DFT results

HfO2/SiO2 bilayer on (110) silicon, O atom (bonded to 2 Si at 1.62 to 1.63 Å with an angle of 132°; 2.6 Å from the defect's centre; 2.2 Å into the amorphous SiO2 from the SiO2/HfO2 interface nearest the channel's upper face) at an O vacancy (charge 0; 1.0 Å into the amorphous SiO2 from the SiO2/HfO2 interface nearest the channel's upper face) in a stack by HSE06 (remark: one small model of the interface) -> intrinsic-atomic-orbital (IAO) charge of O (ground state) -0.90 e